First-principles data

Cd₂Sn₃O₈ in C2/m, monoclinic
functional: r2SCAN meta-GGA
remark: doubtful
mh* (harmonic average over directions): 2.939 m_0

SrZrTi₂O₇ in C2, monoclinic, lattice parameters set to CaZrTi₂O₇ values
functional: DFT (PBEsol)
mh* (harmonic average over directions): 1.854 m_0

Rb₂TeSeS₄ in P1, triclinic, under uniaxial strain of +2.4% in the [001] direction, other dimensions fixed
functional: r²SCAN+D3(BJ)-ATM
remark: doubtful
mh* (harmonic average over directions): 1.286 m_0

CdPtF₆ in P3̄1c, trigonal
functional: HSE06 hybrid DFT
remark: doubtful
mh* (harmonic average over directions): 5.962 m_0

MgCdHg4S6 in Cm
functional: DFT (PBEsol)
mh* (harmonic average over directions): 0.161 m_0

AgBiTe2 in I-42d
functional: DFT (PBEsol)
mh* (harmonic average over directions): 0.614 m_0

AsOF in Cc, monoclinic, at 4 gigapascals
functional: HSE06+D3
remark: doubtful
mh* (harmonic average over directions): 1.659 m_0

hexagonal diamond Si in P63/mmc
functional: GFN1-xTB (tight binding)
mh* (harmonic average over directions): 0.380 m_0
experiment: Si (phase not stated): hole mass 0.16 m_e (smallest effective mass)

GaBr₂I in C2/m, monoclinic
functional: optB88-vdW
remark: doubtful
mh* (harmonic average over directions): 7.135 m_0

MgCd3Hf4N8 in C2
functional: r2SCAN meta-GGA
mh* (harmonic average over directions): 1.520 m_0

Hf3ZrS8 in R-3m, +1.2% uniaxial strain along [1-100]
functional: r²SCAN+D3(BJ)
mh* (harmonic average over directions): 0.796 m_0
strain energy: 1.355 meV/atom
stress along the uniaxial loading direction (positive for tension): 1.663 GPa

OsSbP in Pmn2₁, orthorhombic
functional: r2SCAN meta-GGA
mh* (harmonic average over directions): 0.847 m_0
GH: 122.7 GPa
Young's modulus (Voigt–Reuss–Hill average): 298.0 GPa
νH: 0.215
polycrystalline P-wave velocity: 5.671 km/s

RbSbTe₂ in R3m, rhombohedral
functional: DFT (PBEsol)
mh* (harmonic average over directions): 0.985 m_0
GH: 14.94 GPa
Young's modulus (Voigt–Reuss–Hill average): 38.10 GPa
C11: 46.32 GPa
C12: 18.28 GPa

Al6Si5 in R-3c, -1% uniaxial strain along [0001]
functional: DFT (PBEsol)
mh* (harmonic average over directions): 0.349 m_0
strain energy: 0.893 meV/atom
stress along the uniaxial loading direction (positive for tension): -1.463 GPa

BaSr₃O₃ in Imm2, orthorhombic, (001)-plane biaxial strain: +0.5%
functional: r2SCAN meta-GGA
mh* (harmonic average over directions): 0.589 m_0
strain energy: 0.102 meV/atom
mean in-plane stress σ∥ (positive = tensile): 0.152 GPa

C₂₈H₁₂F₄N₄O₂S₂ in P1̄, triclinic, at 4 gigapascals
functional: LMBJ
mh* (harmonic average over directions): 0.986 m_0

NaAg₃HfTe₄ in P4̄3m, cubic, under uniaxial strain of +2.4% in the [001] direction, other dimensions fixed
functional: DFT-LDA
mh* (harmonic average over directions): 0.541 m_0

C4H6N4O3Se2 in P-1
functional: rVV10
remark: doubtful
mh* (harmonic average over directions): 5.417 m_0

anti-K2NiF4-type Ca₄Bi₂O
functional: DFT (PBEsol)
mh* (harmonic average over directions): 0.177 m_0

CdSc₂SiO₆ in R3, rhombohedral, lattice parameters set to CdIn₂SiO₆ values
functional: DFT (PBEsol)
remark: doubtful
mh* (harmonic average over directions): 3.590 m_0

AuAlGeSe₄ in I4̄, tetragonal
functional: MS2
remark: doubtful
mh* (harmonic average over directions): 0.306 m_0

C₃H₇NO₂Te in P2₁2₁2₁, orthorhombic
functional: r²SCAN+D3(BJ)-ATM
remark: doubtful
mh* (harmonic average over directions): 6.220 m_0

InSnO3 in P-31m
functional: r2SCAN meta-GGA
mh* (harmonic average over directions): 0.833 m_0
GH: 31.21 GPa
Young's modulus (Voigt–Reuss–Hill average): 84.04 GPa
C11: 172.7 GPa
C12: 71.43 GPa

C₄₀H₂₄S₂ in P1̄, triclinic
functional: SCC-DFTB+LJ (tight binding)
remark: doubtful
mh* (harmonic average over directions): 6.831 m_0

Mg₂Cd₆S₅Se₃ in P3m1, trigonal, lattice parameters set to Mg₂Zn₆S₅Se₃ values
functional: DFT (PBEsol)
mh* (harmonic average over directions): 0.393 m_0

MgHgCdS₃ in P3m1, trigonal
functional: r2SCAN meta-GGA
mh* (harmonic average over directions): 0.314 m_0

Mg2CdZnS4 in P3m1
functional: TASK
mh* (harmonic average over directions): 0.770 m_0

Pb2Lu2O5 in P4/mmm
functional: WC
mh* (harmonic average over directions): 0.541 m_0

NiO in R3̄m, rhombohedral, [11̄00] axis strained uniaxially by -0.75%
functional: PBEsol+SOC
remark: doubtful
mh* (harmonic average over directions): 0.909 m_0
experiment: unstrained NiO (rocksalt, Fm-3m): hole mass 6 m_e

SrMnWO6 in P312
functional: BEEF-vdW
mh* (harmonic average over directions): 1.957 m_0
largest local magnetic moment (spin contribution): 2.781 Bohr magnetons

MgV2S4 in Pnnm
functional: DFT (PBEsol)
mh* (harmonic average over directions): 0.969 m_0

CaCu₂Se₂ in P3̄m1, trigonal
functional: DFT (PBEsol)
mh* (harmonic average over directions): 0.226 m_0
C11: 124.3 GPa
C12: 51.62 GPa
C13: 45.69 GPa
C33: 120.9 GPa